Computed values

At the MS-PBEl level, C7H5ClO2 (space group P21, no. 4) (remark: doubtful: it includes the strain energy of another functional's geometry) shows a formation energy of -0.23 eV per atom.

According to r²SCAN, BaB2O4 (space group R3c) (+1% uniaxial strain along [0001]) has an energy relative to the unstrained cell of 0.202 meV/atom and a uniaxial stress, positive in tension of 0.461 GPa.

According to LAK, ordered CdS0.25Se0.5Te0.25 (space group P4/mmm, no. 123) (pressure: 4.5 GPa) has a density of states within about 0.2 eV of the Fermi level of 0.068 states/eV per atom.

According to PET-OMat-S (machine-learned potential), Sr2HfNiO6 (space group P4/mmm, no. 123) has a volume of 13.1 Å³ per atom.

At the PBEsol level, Ba4SbBr5 (space group C2/m, no. 12) shows a formation energy of -2.04 eV per atom.

According to PET-OMat-S (machine-learned potential), MgAg2SiS2TeSe (space group Cc, no. 9) has a formation energy of -0.36 eV per atom.

According to r²SCAN, Rb3MnO4 (space group I-42m) has a volume of 20.8 Å³ per atom.

According to PBEsol, GeO2 (space group C2/m) has a formation energy of -1.61 eV per atom. When GeO2 (quartz type, P3121) is measured, the formation enthalpy is -131.7 kcal/mol.